Simulation summary

* SnGe2 (Imma, No. 74): OFR2 N(E) within ~0.2 eV of EF 0.067 states/eV per atom
* BaCaCdAsBi (Cmc2_1, No. 36), (110) surface plane, 8.9-Å-thick slab: GGA-PBEsol CBM depth below vacuum 2.60 eV
* NiCoRu2Sr4Si4 (I-42m, No. 121): HSE calculated VBM–CBM gap 0.00 eV
* CoIrGe2Si2 (C2/m, No. 12): GGA-PBEsol mean atomic volume 14.9 A^3/atom
* Zr4Hf4Sc3 (Immm, No. 71), (110) surface plane, 7.7-Å-thick slab: GGA-PBEsol N(E) within ~0.2 eV of EF 1.579 states/eV per atom
* alpha-diantimony tritelluride, Mn_Sb center, 1/14 substitution: SevenNet-l3i5 (machine-learned potential) (remark: doubtful: it includes the strain energy of another functional's geometry) substitution energy 0.13 eV
* half-Heusler ZrIrAs (F-43m), (110) surface, 4.3 Å film: HSE calculated VBM–CBM gap 0.41 eV
* ZnCdSiO4 (Cm, No. 8), neutral V_Zn center (6-fold site), 28 atoms per supercell, pure elements as reference: BLYP+D3 (remark: doubtful: it includes the strain energy of another functional's geometry) defect formation enthalpy ΔHf 4.96 eV
* Ba2Au4Ga3Sn (C222), In substituting for Au (site 2 of 3), 1 in 12: r²SCAN a-axis length 6.634 Å, lattice parameter b 6.637 Å, lattice parameter c 10.83 Å, average bond length at the dopant site (4 nearest neighbors) 2.777 Å, ΔV/V (per-atom volumes) 0.605 %
* Y3SbO7 (Cmcm, No. 63), Ge_Sb center, 1/4 substitution: GGA-PBEsol (remark: doubtful: the moment doesn't fit the electron count, so bands are partly filled on this k-mesh) calculated max. energy gap near EF 3.206 eV, calculated gap between the highest occupied and lowest unoccupied levels 0.000 eV
* NiCoPd8Fe6 (Cmmm, No. 65): EAM (force field) bulk modulus 177 GPa
* K3BP2 (C2/c, No. 15), (110) surface plane, 18.5-Å-thick slab: LDA (remark: doubtful: it includes the strain energy of another functional's geometry) E_surf 0.30 J/m2
* AlTi3C (Cmcm, No. 63): LDA N(E) within ~0.4 eV of EF 0.718 states/eV per atom
* Ni9Co2Rh (P4/mmm, No. 123): r²SCAN N(E) within ~0.4 eV of EF 1.077 states/eV per atom, spin polarisation near the Fermi level -70.65 %, largest local magnetic moment (spin contribution) 2.051 μB
* TlHgYMg (F-43m, No. 216), (110) surface plane, 15.3-Å-thick slab: GGA-PBEsol E_surf 0.78 J/m2
* TcP3 (Pnma), (010) surface, 4.6 Å film: LDA (remark: doubtful: it includes the strain energy of another functional's geometry) E_surf 1.92 J/m2
* PdIrCo2Si2 (P-4m2, No. 115): HSE N(E) within ~0.4 eV of EF 0.391 states/eV per atom
* caesium uranate (Cs2UO4) (I4/mmm, No. 139), (100) surface plane, 8.7-Å-thick slab: HSE mean nearest-neighbour (NN) spacing 2.308 Å, vertical distance between the film's topmost and bottommost nuclei 6.851 Å, shortest nearest-neighbor distance 1.847 Å
* MgNi4P2 (P42/mnm), Al substituting for Mg, 1 in 4: LDA N(E) within ~0.4 eV of EF 0.522 states/eV per atom
* InCoTi2 (P-1, No. 2), Al_Co center, 1/6 substitution: HSE (remark: doubtful: the average over energy may be far from the value at the Fermi level itself, and can even change the other way) N(E) within ~0.4 eV of EF 0.491 states/eV per atom
* GaPdLa (P31m, No. 157), In_Ga center, 1/9 substitution: HSE N(E) within ~0.4 eV of EF 0.515 states/eV per atom
* ordered MgNi5As1.5P0.5 (C2, No. 5): HSE calculated VBM–CBM gap 0.00 eV
* PbHgSr (P6_3mc, No. 186): HSE calculated VBM–CBM gap 0.00 eV
* 1T-SnSe2 (P-3m1), W substituting for Sn, 1 in 9: r2SCAN+rVV10 calculated max. energy gap near EF 0.300 eV, calculated gap between the highest occupied and lowest unoccupied levels 0.000 eV [experiment: undoped SnSe2 (trigonal, P-3m1): band gap 0.97 eV (indirect)]